Relaxed structures from a DFT study of Ge on Al's site next to Zr on Al's site in AlN (P63mc)

They can include metastable forms and reference structures, such as a clean host or a free molecule. Learned potentials proposed many of the starting structures, and made any amorphous part.

A periodic cell (Al148GeN150Zr, charge +2), relaxed in r2SCAN:
300
Lattice="15.5355 0 0 -7.7677 13.4541 0 0 0 14.9367" pbc="T T T"
Al -0.025 1.798 0.002
Al 3.011 1.801 0.012
Al 9.403 1.8 0.006
Al 12.445 1.796 0.001
Al -1.553 4.486 -0.001
Al 10.885 4.49 -0.001
Al 4.624 4.557 0.006
Al 7.812 4.559 0.005
Al -3.104 7.165 0
Al 3.097 7.192 0.002
Al 9.331 7.189 0.001
Al -4.669 9.819 0.012
Al -1.554 9.825 0.008
Al 1.562 9.849 0.004
Al 4.66 9.867 -0.001
Al 7.761 9.864 0.001
Ge -3.148 12.489 0.011
Al 0.054 12.51 0.015
Al -6.255 12.562 0.008
N -0.001 1.793 1.9
N 3.107 1.789 1.898
N 9.32 1.792 1.899
N 12.429 1.794 1.9
N -1.553 4.485 1.897
N 1.557 4.482 1.897
N 4.662 4.485 1.899
N 7.767 4.487 1.898
N 10.873 4.484 1.898
N -3.107 7.176 1.898
N -0.001 7.176 1.897
N 3.105 7.177 1.9
N 6.214 7.175 1.899
N 9.324 7.177 1.9
N -4.66 9.866 1.901
N -1.556 9.87 1.898
N 1.551 9.865 1.901
N 4.659 9.866 1.898
N 7.769 9.866 1.899
N -6.212 12.556 1.899
N -3.112 12.553 1.888
N -0.005 12.558 1.899
N 3.104 12.557 1.898
N 6.214 12.557 1.897
N 6.213 1.793 1.973
Al 1.538 0.896 2.505
Al 4.629 0.906 2.545
Al 7.803 0.882 2.538
Al 10.885 0.894 2.498
Al 13.98 0.896 2.494
Al -0.003 3.589 2.492
Al 3.102 3.595 2.501
Al 6.216 3.632 2.536
Al 9.327 3.592 2.5
Al 12.43 3.589 2.492
Al -1.553 6.276 2.491
Al 1.552 6.279 2.492
Al 4.658 6.291 2.498
Al 7.769 6.29 2.498
Al 10.876 6.278 2.493
Al -3.108 8.96 2.5
Al 0.004 8.962 2.495
Al 3.108 8.97 2.494
Al 6.211 8.972 2.491
Al 9.314 8.965 2.498
Al -4.696 11.637 2.517
Al -1.531 11.639 2.517
Al 1.566 11.651 2.501
Al 4.661 11.658 2.491
Al 7.757 11.656 2.494
N 1.555 0.896 4.396
N 4.656 0.888 4.411
N 7.77 0.894 4.414
N 10.872 0.897 4.393
N 13.982 0.896 4.39
N 0.001 3.587 4.388
N 3.11 3.583 4.396
N 6.213 3.591 4.413
N 9.318 3.586 4.396
N 12.428 3.588 4.388
N -1.554 6.279 4.388
N 1.553 6.277 4.388
N 4.66 6.277 4.393
N 7.768 6.277 4.393
N 10.874 6.279 4.389
N -3.107 8.97 4.392
N -0.003 8.971 4.39
N 3.106 8.97 4.39
N 6.214 8.97 4.388
N 9.322 8.971 4.392
N -4.656 11.663 4.396
N -1.56 11.665 4.397
N 1.548 11.662 4.394
N 4.659 11.661 4.388
N 7.769 11.661 4.389
Al -0.005 1.796 4.984
Al 3.098 1.796 5.003
Al 6.216 1.795 5.002
Al 9.329 1.796 4.999
Al 12.43 1.795 4.982
Al -1.554 4.485 4.98
Al 1.55 4.486 4.982
Al 4.656 4.491 4.999
Al 7.773 4.49 4.999
Al 10.878 4.486 4.982
Al -3.107 7.172 4.982
Al -0.001 7.173 4.981
Al 3.104 7.177 4.982
Al 6.213 7.178 4.983
Al 9.323 7.175 4.983
Al -4.661 9.86 4.989
Al -1.554 9.859 4.989
Al 1.553 9.863 4.984
Al 4.66 9.867 4.98
Al 7.765 9.866 4.982
Al -6.221 12.557 4.99
Al -3.11 12.551 5.015
Al 0.004 12.553 5.004
Al 3.109 12.556 4.984
Al 6.212 12.557 4.981
N -0.001 1.794 6.88
N 3.108 1.792 6.897
N 6.212 1.793 6.899
N 9.319 1.793 6.895
N 12.428 1.794 6.879
N -1.554 4.485 6.878
N 1.552 4.484 6.879
N 4.661 4.484 6.895
N 7.766 4.484 6.894
N 10.875 4.485 6.878
N -3.107 7.175 6.879
N -0.001 7.175 6.878
N 3.105 7.175 6.878
N 6.213 7.177 6.879
N 9.322 7.176 6.879
N -4.661 9.866 6.883
N -1.555 9.866 6.883
N 1.552 9.866 6.88
N 4.66 9.867 6.878
N 7.767 9.867 6.879
N -6.215 12.556 6.884
N -3.108 12.558 6.905
N -0.002 12.558 6.898
N 3.106 12.557 6.88
N 6.213 12.557 6.878
Al 1.546 0.895 7.472
Al 4.66 0.9 7.49
Al 7.768 0.898 7.487
Al 10.88 0.895 7.47
Al 13.98 0.896 7.467
Al -0.003 3.589 7.468
Al 3.101 3.593 7.473
Al 6.214 3.59 7.485
Al 9.327 3.591 7.472
Al 12.429 3.588 7.467
Al -1.554 6.277 7.468
Al 1.552 6.279 7.468
Al 4.659 6.285 7.469
Al 7.767 6.285 7.469
Al 10.875 6.278 7.468
Al -3.108 8.965 7.47
Al 0.001 8.966 7.469
Al 3.108 8.969 7.466
Al 6.212 8.971 7.468
Al 9.318 8.968 7.468
Al -4.669 11.655 7.476
Al -1.552 11.653 7.478
Al 1.559 11.656 7.471
Al 4.661 11.659 7.468
Al 7.763 11.658 7.469
N 1.547 0.894 9.37
N 4.663 0.9 9.405
N 7.763 0.899 9.401
N 10.879 0.894 9.368
N 13.981 0.895 9.366
N -0.001 3.588 9.368
N 3.101 3.591 9.37
N 6.214 3.585 9.398
N 9.326 3.591 9.369
N 12.429 3.588 9.367
N -1.554 6.278 9.368
N 1.552 6.279 9.368
N 4.659 6.285 9.366
N 7.767 6.285 9.367
N 10.875 6.279 9.368
N -3.108 8.967 9.371
N 0 8.967 9.369
N 3.107 8.97 9.365
N 6.213 8.971 9.367
N 9.319 8.969 9.367
N -4.668 11.656 9.375
N -1.553 11.653 9.377
N 1.557 11.658 9.369
N 4.66 11.659 9.368
N 7.765 11.659 9.369
Al 3.088 1.802 9.945
Al 9.338 1.801 9.946
Al 4.648 4.498 9.945
Al 7.781 4.497 9.944
Al -4.664 9.856 9.95
Al -3.111 12.541 9.936
Al 0.006 12.543 9.945
Al -0.008 1.796 9.952
Al 6.216 1.798 9.98
Al 12.432 1.795 9.952
Al -1.554 4.485 9.955
Al 1.546 4.489 9.956
Al 10.881 4.488 9.955
Al -3.106 7.171 9.955
Al -0.001 7.172 9.955
Al 3.103 7.179 9.952
Al 6.213 7.18 9.953
Al 9.323 7.177 9.952
Al -1.553 9.854 9.953
Al 1.556 9.861 9.952
Al 4.66 9.866 9.953
Al 7.764 9.865 9.953
Al -6.224 12.556 9.952
Al 3.111 12.555 9.954
Al 6.211 12.557 9.954
N 3.085 1.8 11.849
N 9.34 1.801 11.847
N 4.644 4.5 11.845
N 7.785 4.501 11.844
N -3.113 12.534 11.844
N -0.007 1.796 11.853
N 12.433 1.797 11.853
N -1.554 4.485 11.856
N 1.55 4.486 11.86
N 10.879 4.487 11.858
N -3.106 7.174 11.857
N -0.002 7.174 11.857
N 3.101 7.18 11.852
N 6.214 7.178 11.856
N 9.327 7.179 11.853
N -4.662 9.858 11.856
N -1.554 9.86 11.862
N 1.553 9.861 11.853
N 4.659 9.866 11.855
N 7.767 9.866 11.855
N 0.002 12.538 11.851
N -6.217 12.555 11.86
N 3.107 12.557 11.858
N 6.213 12.557 11.856
N 6.21 1.795 11.956
Al 1.53 0.896 12.436
Al 4.605 0.866 12.356
Al 7.824 0.87 12.384
Al 10.893 0.895 12.439
Al 13.979 0.896 12.441
Al -0.005 3.589 12.442
Al 3.099 3.596 12.434
Al 9.331 3.595 12.436
Al 12.432 3.588 12.443
Al 6.215 3.66 12.381
Al -1.553 6.276 12.443
Al 1.552 6.281 12.442
Al 4.653 6.299 12.438
Al 7.774 6.298 12.437
Al 10.877 6.28 12.442
Al -3.109 8.959 12.44
Al 0.005 8.962 12.44
Al 3.108 8.97 12.441
Al 6.211 8.973 12.442
Al 9.315 8.967 12.438
Al -4.676 11.642 12.4
Al -1.554 11.648 12.399
Al 1.567 11.644 12.437
Al 4.662 11.657 12.442
Al 7.758 11.655 12.44
N 4.508 0.784 14.295
N 7.903 0.823 14.299
N 1.517 0.887 14.342
N 10.907 0.89 14.341
N 13.981 0.892 14.343
N 0.002 3.586 14.346
N 3.122 3.576 14.346
N 9.316 3.587 14.347
N 12.43 3.587 14.346
N 6.219 3.759 14.293
N -1.552 6.279 14.345
N 1.555 6.279 14.345
N 4.648 6.314 14.341
N 7.78 6.318 14.34
N 10.874 6.281 14.346
N -3.109 8.968 14.346
N -0.002 8.973 14.345
N 3.107 8.972 14.343
N 6.213 8.977 14.344
N 9.319 8.977 14.342
N -4.672 11.634 14.342
N 1.566 11.634 14.341
N -1.575 11.672 14.346
N 4.663 11.656 14.343
N 7.767 11.655 14.343
Zr 6.222 1.815 14.847
Al 1.546 4.49 14.935
Al -0.001 7.17 14.935
Al 6.213 7.193 14.935
Al 3.121 12.55 14.934
Al 6.209 12.555 14.934

A periodic cell (Al148GeN150Zr), relaxed in r2SCAN:
300
Lattice="15.5355 0 0 -7.7677 13.4541 0 0 0 14.9367" pbc="T T T"
Al -0.01 1.788 0.005
Al 9.32 1.778 0.006
Al 12.42 1.78 0.006
Al 10.872 4.478 0.002
Al 9.318 7.174 0.001
Al 4.646 9.873 0.006
Al 7.76 9.868 0.002
Ge 2.992 12.491 0.03
Al 6.198 12.558 0.006
N 1.58 9.724 1.818
N -0.111 12.652 1.818
N -0.005 1.792 1.906
N 3.102 1.797 1.897
N 6.199 1.823 1.891
N 9.344 1.786 1.916
N 12.446 1.828 1.903
N -1.546 4.49 1.894
N 1.554 4.479 1.897
N 4.659 4.484 1.896
N 7.768 4.487 1.896
N 10.878 4.489 1.904
N 3.124 7.149 1.891
N -3.104 7.178 1.897
N -0.005 7.154 1.888
N 6.216 7.175 1.896
N 9.324 7.177 1.9
N -4.658 9.868 1.897
N -1.541 9.874 1.884
N 4.665 9.891 1.916
N 7.773 9.867 1.904
N -6.206 12.561 1.894
N -3.129 12.565 1.888
N 6.252 12.556 1.903
Zr 1.667 11.726 2.351
Al 1.552 0.899 2.489
Al 4.654 0.905 2.482
Al 13.976 0.894 2.511
Al 7.745 0.957 2.495
Al 0 3.586 2.489
Al 3.107 3.588 2.487
Al 6.209 3.604 2.49
Al 9.321 3.602 2.498
Al 12.444 3.614 2.498
Al -1.555 6.275 2.488
Al 1.557 6.27 2.482
Al 4.672 6.267 2.49
Al 7.772 6.281 2.489
Al 10.876 6.284 2.492
Al -0.01 8.933 2.477
Al 3.147 8.921 2.495
Al -3.104 8.972 2.482
Al 6.226 8.962 2.498
Al 9.326 8.969 2.492
Al -4.665 11.662 2.488
Al -1.59 11.671 2.477
Al 7.798 11.662 2.498
Al 10.934 1.037 2.669
Al 4.811 11.642 2.669
N 3.36 12.704 2.801
N 1.56 0.899 4.39
N 4.662 0.902 4.383
N 7.77 0.911 4.393
N 13.985 0.899 4.414
N 0.005 3.593 4.39
N 3.11 3.59 4.387
N 6.214 3.595 4.39
N 9.309 3.622 4.394
N 12.451 3.624 4.397
N -1.547 6.289 4.386
N 1.558 6.278 4.383
N 4.667 6.276 4.39
N 7.773 6.282 4.387
N 10.88 6.287 4.39
N 6.237 8.943 4.394
N -3.098 8.975 4.381
N 0.008 8.964 4.374
N 3.12 8.966 4.393
N 9.331 8.97 4.39
N -4.648 11.662 4.386
N -1.555 11.671 4.374
N 7.81 11.662 4.397
N 1.51 11.636 4.486
N 10.88 1.079 4.558
N 4.82 11.575 4.558
Al 3.185 12.603 4.797
Al 0.009 1.8 4.985
Al 3.109 1.798 4.978
Al 6.209 1.803 4.981
Al 9.297 1.849 5.041
Al -1.539 4.504 4.987
Al 1.558 4.485 4.978
Al 4.66 4.485 4.983
Al 7.763 4.5 4.986
Al 10.88 4.493 4.985
Al -3.102 7.181 4.976
Al 0.006 7.175 4.975
Al 3.111 7.167 4.981
Al 6.225 7.164 4.986
Al 9.326 7.179 4.98
Al 1.557 9.849 5.008
Al 4.696 9.818 5.041
Al -4.653 9.869 4.976
Al -1.544 9.872 4.967
Al 7.777 9.867 4.985
Al -6.191 12.561 4.987
Al -3.105 12.563 4.975
Al -0.014 12.57 5.008
Al 12.467 1.852 5.051
Al 6.284 12.562 5.051
N 3.127 12.569 6.823
N 0.014 1.802 6.885
N 3.109 1.797 6.877
N 6.206 1.802 6.878
N 9.296 1.818 6.923
N 12.464 1.82 6.931
N -1.545 4.495 6.885
N 1.557 4.486 6.877
N 4.66 4.485 6.88
N 7.765 4.493 6.884
N 10.878 4.49 6.885
N -3.104 7.179 6.876
N 0.003 7.175 6.874
N 3.109 7.165 6.878
N 6.219 7.17 6.884
N 9.323 7.177 6.881
N 1.559 9.848 6.895
N 4.668 9.833 6.923
N -4.657 9.868 6.876
N -1.55 9.869 6.866
N 7.773 9.867 6.885
N -6.202 12.56 6.885
N -3.106 12.561 6.874
N -0.013 12.572 6.895
N 6.254 12.575 6.931
Al 10.881 0.897 7.422
Al 1.578 11.675 7.411
Al 4.664 11.666 7.422
Al 1.559 0.899 7.473
Al 4.659 0.9 7.466
Al 7.756 0.909 7.48
Al 14.003 0.909 7.498
Al 0.005 3.592 7.473
Al 3.108 3.589 7.469
Al 6.214 3.593 7.471
Al 9.319 3.605 7.486
Al 12.435 3.607 7.49
Al -1.551 6.284 7.469
Al 1.554 6.276 7.466
Al 4.664 6.276 7.471
Al 7.771 6.281 7.477
Al 10.877 6.283 7.47
Al -3.105 8.971 7.462
Al -0.002 8.967 7.464
Al 3.111 8.954 7.48
Al 6.228 8.96 7.486
Al 9.326 8.97 7.47
Al -4.655 11.661 7.469
Al -1.557 11.66 7.464
Al 7.787 11.658 7.49
N 10.874 0.901 9.344
N 1.547 11.657 9.335
N 4.663 11.658 9.344
N 1.553 0.897 9.373
N 4.655 0.898 9.365
N 7.755 0.906 9.369
N 13.99 0.902 9.387
N -0.001 3.588 9.373
N 3.106 3.587 9.369
N 6.213 3.591 9.37
N 9.32 3.601 9.379
N 12.426 3.599 9.383
N -1.557 6.277 9.368
N 1.552 6.274 9.365
N 4.663 6.276 9.37
N 7.768 6.279 9.376
N 10.873 6.281 9.37
N -3.112 8.967 9.361
N -0.013 8.96 9.357
N 3.108 8.955 9.369
N 6.225 8.963 9.379
N 9.323 8.968 9.37
N -4.664 11.659 9.368
N -1.568 11.655 9.357
N 7.776 11.654 9.383
Al 9.322 1.796 9.932
Al 12.425 1.794 9.942
Al -1.561 9.862 9.943
Al 1.549 9.857 9.915
Al 4.663 9.866 9.932
Al -0.011 12.559 9.915
Al 3.105 12.557 9.906
Al 6.212 12.554 9.942
Al 0.002 1.795 9.968
Al 3.104 1.794 9.959
Al 6.206 1.798 9.955
Al -1.554 4.485 9.963
Al 1.552 4.483 9.959
Al 4.659 4.484 9.957
Al 7.766 4.487 9.964
Al 10.873 4.49 9.966
Al -3.109 7.175 9.955
Al -0.003 7.169 9.95
Al 3.106 7.167 9.955
Al 6.215 7.173 9.964
Al 9.321 7.176 9.961
Al -4.662 9.865 9.955
Al 7.771 9.863 9.966
Al -6.214 12.558 9.963
Al -3.115 12.559 9.95
N 9.317 1.794 11.835
N 12.421 1.788 11.845
N -0.008 7.159 11.847
N 1.544 9.834 11.809
N -1.566 9.86 11.841
N 4.658 9.863 11.835
N 3.086 12.545 11.81
N -3.125 12.559 11.847
N -0.033 12.566 11.809
N 6.205 12.555 11.845
N -0.005 1.791 11.866
N 3.1 1.793 11.858
N 6.201 1.799 11.852
N -1.559 4.477 11.862
N 1.549 4.479 11.858
N 4.656 4.483 11.856
N 7.765 4.484 11.864
N 10.87 4.483 11.865
N -3.113 7.172 11.856
N 3.105 7.162 11.852
N 6.211 7.174 11.864
N 9.319 7.175 11.861
N -4.667 9.864 11.856
N 7.764 9.863 11.865
N -6.224 12.557 11.862
Al 1.514 11.638 12.33
Al 1.547 0.896 12.45
Al 4.652 0.897 12.441
Al 7.761 0.903 12.409
Al 10.865 0.882 12.395
Al 13.972 0.892 12.44
Al -0.005 3.583 12.45
Al 3.103 3.586 12.446
Al 6.209 3.589 12.444
Al 9.319 3.58 12.445
Al 12.421 3.577 12.443
Al -1.562 6.27 12.442
Al 1.549 6.272 12.441
Al 4.659 6.274 12.444
Al 7.766 6.278 12.449
Al 10.87 6.275 12.449
Al -3.116 8.965 12.441
Al -0.015 8.954 12.412
Al 3.109 8.961 12.409
Al 6.206 8.972 12.445
Al 9.316 8.968 12.449
Al -4.673 11.658 12.442
Al -1.575 11.656 12.412
Al 4.642 11.66 12.395
Al 7.754 11.66 12.443
N 1.414 11.58 14.191
N 1.545 0.896 14.349
N 4.654 0.898 14.342
N 7.762 0.91 14.314
N 10.865 0.874 14.298
N 13.97 0.89 14.348
N -0.005 3.582 14.349
N 3.104 3.587 14.345
N 6.211 3.591 14.342
N 12.417 3.571 14.345
N -1.567 6.263 14.341
N 1.55 6.273 14.342
N 4.662 6.275 14.342
N 7.766 6.278 14.349
N 10.869 6.273 14.349
N -0.034 8.934 14.312
N -3.12 8.962 14.342
N 3.115 8.958 14.314
N 9.313 8.968 14.349
N -1.602 11.65 14.312
N -4.681 11.657 14.341
N 4.636 11.664 14.298
N 7.747 11.66 14.345
N 9.321 3.572 14.351
N 6.2 8.977 14.351
Al 1.53 9.798 14.842
Al -0.071 12.572 14.842
Al 3.099 1.794 14.935
Al 6.206 1.801 14.925
Al -1.562 4.473 14.932
Al 1.549 4.478 14.935
Al 4.658 4.484 14.933
Al 7.767 4.482 14.932
Al -3.113 7.169 14.933
Al -0.014 7.152 14.925
Al 3.109 7.166 14.925
Al 6.211 7.177 14.932
Al -4.67 9.865 14.933
Al -1.566 9.86 14.913
Al -6.229 12.556 14.933
Al -3.135 12.558 14.925

A periodic cell (Al148GeN150Zr, charge -1, net moment 1 μB), relaxed in r2SCAN:
300
Lattice="15.5355 0 0 -7.7677 13.4541 0 0 0 14.9367" pbc="T T T"
Al 3.11 1.794 0
Al 6.22 1.79 0.005
Al 12.416 1.755 0.014
Al 1.553 4.485 -0.001
Al 4.661 4.482 0
Al 10.877 4.474 0.002
Al -3.105 7.174 0.002
Al -1.544 9.869 0.002
Al 1.58 9.895 0.014
Ge 3.211 12.497 0.053
N 4.66 9.669 1.82
N 6.384 12.655 1.82
N 0.018 1.827 1.893
N 3.112 1.797 1.898
N 6.22 1.79 1.906
N 9.303 1.834 1.896
N 12.412 1.793 1.925
N -1.553 4.489 1.897
N 1.554 4.484 1.898
N 4.66 4.478 1.898
N 7.761 4.489 1.895
N 10.873 4.489 1.905
N 3.087 7.142 1.893
N 6.228 7.143 1.892
N -3.109 7.176 1.901
N -0.004 7.172 1.897
N 9.322 7.175 1.898
N -4.66 9.865 1.898
N -1.559 9.865 1.905
N 1.546 9.88 1.925
N 7.766 9.867 1.887
N -6.18 12.56 1.892
N -3.115 12.56 1.895
N -0.045 12.552 1.896
Zr 4.478 11.765 2.198
Al 1.556 0.9 2.481
Al 4.663 0.897 2.488
Al 7.781 0.888 2.506
Al 14.009 0.934 2.495
Al 0.004 3.601 2.492
Al 3.106 3.588 2.487
Al 6.214 3.585 2.488
Al 9.306 3.612 2.496
Al 12.432 3.599 2.5
Al -1.557 6.28 2.489
Al 1.543 6.268 2.492
Al 4.659 6.274 2.481
Al 7.771 6.272 2.49
Al 10.874 6.282 2.493
Al 3.088 8.926 2.495
Al 6.225 8.933 2.485
Al -3.11 8.967 2.493
Al -0.009 8.959 2.5
Al 9.319 8.97 2.483
Al -4.654 11.659 2.49
Al -1.583 11.661 2.496
Al 7.804 11.668 2.485
Al 10.819 1.037 2.663
Al 1.404 11.637 2.663
N 2.814 12.726 2.815
N 1.553 0.901 4.384
N 4.654 0.899 4.39
N 7.764 0.898 4.412
N 13.983 0.915 4.395
N 0.001 3.596 4.393
N 3.104 3.589 4.388
N 6.209 3.592 4.39
N 9.297 3.626 4.396
N 12.442 3.626 4.397
N -1.56 6.282 4.388
N 1.546 6.273 4.393
N 4.656 6.276 4.384
N 7.762 6.288 4.389
N 10.87 6.286 4.392
N -0.027 8.937 4.397
N -3.117 8.969 4.392
N 3.091 8.958 4.395
N 6.212 8.96 4.383
N 9.315 8.972 4.384
N -4.672 11.66 4.389
N -1.599 11.661 4.396
N 7.774 11.666 4.383
N 4.688 11.644 4.477
N 10.872 1.089 4.56
N 1.385 11.566 4.56
Al 3.043 12.593 4.768
Al 0.003 1.799 4.98
Al 3.103 1.797 4.977
Al 6.206 1.798 4.982
Al 9.286 1.85 5.046
Al 12.456 1.848 5.036
Al -1.548 4.5 4.986
Al 1.553 4.484 4.983
Al 4.656 4.486 4.977
Al 7.752 4.503 4.986
Al 10.87 4.491 4.983
Al -3.111 7.177 4.981
Al -0.011 7.162 4.986
Al 3.104 7.169 4.98
Al 6.207 7.178 4.976
Al 9.315 7.181 4.977
Al 1.52 9.815 5.036
Al -4.669 9.868 4.977
Al -1.562 9.867 4.983
Al 4.653 9.874 4.978
Al 7.756 9.872 4.968
Al -6.221 12.561 4.976
Al -3.131 12.56 4.986
Al -0.067 12.559 5.046
Al 6.203 12.559 4.978
N 3.081 12.572 6.822
N 0.009 1.803 6.878
N 3.104 1.797 6.877
N 6.197 1.803 6.882
N 9.282 1.823 6.929
N 12.454 1.82 6.922
N -1.551 4.494 6.886
N 1.553 4.484 6.882
N 4.656 4.485 6.877
N 7.757 4.495 6.885
N 10.871 4.491 6.885
N -3.11 7.177 6.882
N -0.007 7.168 6.886
N 3.103 7.162 6.878
N 6.21 7.173 6.875
N 9.318 7.178 6.877
N 1.544 9.83 6.922
N 4.653 9.846 6.884
N -4.665 9.867 6.877
N -1.561 9.866 6.885
N 7.765 9.867 6.869
N -6.214 12.561 6.875
N -3.122 12.56 6.885
N -0.045 12.576 6.929
N 6.228 12.573 6.884
Al 10.867 0.895 7.412
Al 1.551 11.667 7.412
Al 4.634 11.675 7.388
Al 1.553 0.899 7.465
Al 4.653 0.899 7.471
Al 7.745 0.909 7.493
Al 13.993 0.903 7.472
Al -0.001 3.591 7.471
Al 3.105 3.588 7.468
Al 6.208 3.592 7.471
Al 9.313 3.607 7.487
Al 12.429 3.603 7.484
Al -1.557 6.28 7.478
Al 1.549 6.277 7.471
Al 4.658 6.277 7.465
Al 7.763 6.285 7.469
Al 10.871 6.283 7.47
Al -3.113 8.97 7.47
Al -0.013 8.96 7.484
Al 3.107 8.956 7.472
Al 6.21 8.97 7.456
Al 9.316 8.972 7.462
Al -4.669 11.66 7.469
Al -1.575 11.657 7.487
Al 7.765 11.663 7.456
N 10.872 0.903 9.338
N 1.547 11.659 9.338
N 4.664 11.658 9.321
N 1.557 0.899 9.364
N 4.657 0.898 9.372
N 7.754 0.904 9.381
N 13.992 0.905 9.363
N -0.001 3.592 9.37
N 3.106 3.588 9.369
N 6.211 3.589 9.372
N 9.32 3.602 9.379
N 12.427 3.602 9.376
N -1.556 6.279 9.377
N 1.549 6.277 9.37
N 4.66 6.274 9.364
N 7.769 6.279 9.367
N 10.874 6.282 9.37
N -3.111 8.967 9.37
N -0.014 8.962 9.376
N 3.105 8.956 9.363
N 6.223 8.961 9.353
N 9.325 8.967 9.361
N -4.661 11.658 9.367
N -1.567 11.653 9.379
N 7.779 11.655 9.353
Al 9.321 1.795 9.934
Al 12.425 1.795 9.926
Al 6.214 7.173 9.949
Al 1.551 9.868 9.926
Al 4.662 9.863 9.911
Al 7.771 9.864 9.941
Al -6.213 12.558 9.949
Al -0.001 12.556 9.934
Al 3.109 12.555 9.899
Al 6.217 12.557 9.911
Al 0.004 1.796 9.954
Al 3.106 1.794 9.959
Al 6.209 1.796 9.966
Al -1.555 4.486 9.966
Al 1.553 4.485 9.958
Al 4.659 4.484 9.959
Al 7.765 4.487 9.962
Al 10.875 4.49 9.966
Al -3.109 7.176 9.962
Al -0.002 7.175 9.966
Al 3.107 7.17 9.954
Al 9.321 7.176 9.956
Al -4.662 9.865 9.956
Al -1.558 9.863 9.966
Al -3.111 12.558 9.962
N 0.009 1.799 11.849
N 9.318 1.792 11.833
N 12.43 1.795 11.826
N 3.107 7.164 11.849
N 6.218 7.162 11.845
N 4.667 9.839 11.805
N 1.553 9.864 11.826
N 7.777 9.861 11.837
N 3.126 12.546 11.804
N -6.201 12.56 11.845
N 0 12.56 11.833
N 6.24 12.565 11.805
N 3.11 1.794 11.858
N 6.212 1.794 11.863
N -1.554 4.483 11.865
N 1.555 4.483 11.856
N 4.661 4.481 11.858
N 7.768 4.48 11.86
N 10.878 4.483 11.864
N -3.107 7.175 11.862
N 0 7.176 11.865
N 9.325 7.172 11.856
N -4.656 9.864 11.856
N -1.551 9.864 11.864
N -3.103 12.558 11.86
Al 1.556 0.896 12.443
Al 7.773 0.893 12.435
Al 10.876 0.885 12.39
Al 13.982 0.901 12.41
Al 0.002 3.587 12.446
Al 3.107 3.587 12.447
Al 9.325 3.578 12.441
Al 12.427 3.574 12.45
Al 1.554 6.276 12.446
Al 4.662 6.277 12.443
Al 7.771 6.273 12.443
Al 0.011 8.976 12.45
Al 3.103 8.967 12.41
Al 6.223 8.959 12.417
Al 9.325 8.967 12.443
Al 4.695 11.64 12.354
Al -4.654 11.659 12.443
Al -1.544 11.662 12.441
Al 1.564 11.664 12.39
Al 7.78 11.657 12.417
Al 4.662 0.897 12.45
Al 6.215 3.585 12.45
Al -1.553 6.278 12.451
Al 10.877 6.275 12.451
Al -3.103 8.969 12.451
N 4.813 11.572 14.213
N 1.557 0.897 14.344
N 4.664 0.897 14.349
N 7.77 0.895 14.342
N 10.862 0.896 14.273
N 13.985 0.916 14.308
N 0.002 3.591 14.342
N 3.107 3.587 14.346
N 6.215 3.584 14.349
N 9.326 3.579 14.341
N -1.552 6.277 14.35
N 1.551 6.274 14.342
N 4.662 6.275 14.344
N 7.779 6.265 14.34
N 10.88 6.272 14.35
N 6.246 8.933 14.309
N -3.099 8.967 14.35
N 3.092 8.956 14.308
N 9.333 8.962 14.342
N -4.644 11.656 14.34
N -1.544 11.66 14.341
N 1.547 11.671 14.273
N 7.815 11.65 14.309
N 12.426 3.566 14.354
N 0.017 8.981 14.354
Al 0.001 1.799 14.929
Al 9.324 1.784 14.935
Al -1.557 4.477 14.934
Al 7.773 4.476 14.933
Al 0.004 7.181 14.934
Al 3.103 7.171 14.929
Al 6.226 7.159 14.931
Al 9.325 7.17 14.934
Al 4.671 9.794 14.872
Al -4.654 9.865 14.934
Al 7.773 9.863 14.917
Al -6.194 12.554 14.931
Al -3.098 12.556 14.933
Al 0.009 12.558 14.935
Al 6.281 12.583 14.872
